First-principles data

Task: estimate the HSE result for a (001) slab of Pd<sub>2</sub>PtHf (Cmcm) (6.9 Å film) (remark: doubtful: it includes the strain energy of another functional's geometry).
Answer: surface energy σ 1.67 J/m²

Task: estimate the r²SCAN+SOC result for a Ga-on-B substitution (Ga<sub>B</sub>) in AlTaB (C2/c) (1 in 10) (remark: doubtful: it includes the strain energy of another functional's geometry).
Answer: substitution energy E<sub>sub</sub> 2.81 eV

Q: What does HSE give for Y8IrZn2 (C2/m)?
A: The DOS within ~0.4 eV of E<sub>F</sub> is 0.592 states/eV per atom.

Q: What does r²SCAN give for PdRb<sub>2</sub>Br<sub>3</sub>I (Amm2)?
A: The electron effective mass is 0.82 m_e.

Task: estimate the PET-OMat-S (machine-learned potential) result for CuAgScY (P4mm).
Answer: G<sub>Hill</sub> 28.56 GPa, Young's modulus E in the Hill approximation 75.77 GPa, elastic tensor component C<sub>11</sub> 97.94 GPa, elastic tensor component C<sub>12</sub> 58.72 GPa, elastic tensor component C<sub>13</sub> 58.30 GPa and elastic tensor component C<sub>33</sub> 110.0 GPa

Task: estimate the PET-OMAD-S (machine-learned potential) result for a P-on-Se substitution (P<sub>Se</sub>) (site 1 of 5) in W<sub>3</sub>TaSe<sub>5</sub>Te<sub>3</sub> (P3m1) (1 in 15) (remark: doubtful: it includes the strain energy of another functional's geometry).
Answer: substitution energy E<sub>sub</sub> 0.84 eV

Task: estimate the GGA-PBEsol result for Si substituting for C in HfW2C2 (R-3m) (1 in 14).
Answer: DOS within ~0.4 eV of E<sub>F</sub> 0.422 states/eV per atom

Task: estimate the GGA-PBEsol result for Co<sub>2</sub>MgP<sub>2</sub> (Fmmm).
Answer: calculated energy gap 0.00 eV

Task: estimate the MS0 result for Al<sub>2</sub>Mo<sub>3</sub>C (P4<sub>1</sub>32) (remark: doubtful: it includes the strain energy of another functional's geometry).
Answer: E<sub>form</sub> -0.13 eV/atom

Task: estimate the r²SCAN+SOC result for a W-on-Nb substitution (W<sub>Nb</sub>) in Nb<sub>4</sub>Sr<sub>3</sub>O<sub>12</sub> (Im-3) (1 in 8).
Answer: substitution energy E<sub>sub</sub> 2.41 eV

Q: What does GGA-PBEsol give for a Ge-on-Al substitution (Ge<sub>Al</sub>) (site 2 of 2) in Al<sub>2</sub>Ga<sub>4</sub>BP<sub>7</sub> (R3m) (1 in 6) (remark: doubtful: it relaxed to a cell whose proportions differ from the given one's by over 8%)?
A: The total magnetization of the cell is 0.493 Bohr magnetons and the maximum site-projected spin moment is 0.059 Bohr magnetons.

Q: What does GGA-PBEsol give for a (100) film of YPd2Au8 (about 7 Å thick (on the ordered crystal's own axes), with Li for the outermost Au)?
A: The average distance from each atom to its closest neighbor is 2.712 Å, the thickness excluding van der Waals radii is 6.050 Å and the nearest-neighbor distance between a substituted site and the rest of the film is 2.783 Å.

Task: estimate the r²SCAN+rVV10 result for a B-on-Sn substitution (B<sub>Sn</sub>) in cubic perovskite SnBaO<sub>3</sub> (1 in 8).
Answer: total magnetization of the cell 1 Bohr magnetons and maximum site-projected spin moment 0.224 Bohr magnetons

Task: estimate the PET-OMat-S (machine-learned potential) result for neutral In on the Ga site (In<sub>Ga</sub>) (site 1 of 3) in Ga<sub>3</sub>In<sub>4</sub>N<sub>7</sub> (R3m) (42-atom cell, from the pure elements).
Answer: defect formation enthalpy ΔH<sub>f</sub> 0.78 eV

Task: estimate the HISS result for a neutral Ge vacancy defect (Vac<sub>Ge</sub>) (next to 2 Hf, 3 Pd and 4 Sc) in Pd<sub>3</sub>HfSc<sub>2</sub>Ge<sub>3</sub> (Amm2) (36-atom cell).
Answer: DOS within ~0.4 eV of E<sub>F</sub> 0.364 states/eV per atom

Q: What does HSE give for a Cr-on-Ti substitution (Cr<sub>Ti</sub>) in PdTiGe (P31m) (1 in 9)?
A: The maximum site-projected spin moment is 3.871 Bohr magnetons.